Computed values

Crystal  Symmetry  System  Theory  net spin within the atom's Voronoi cell [electrons]
monoclinic hafnium(IV) oxide  P21/c, No. 14  Sc(Hf)-W(Hf) pair, charge +2, spin 1/2, about C1 symmetry, nucleus: Hf with 7 O at 2.03 to 2.20 Å, 2.14 Å from the atom with the most spin  r2SCAN on HSE06 geometries  -0.015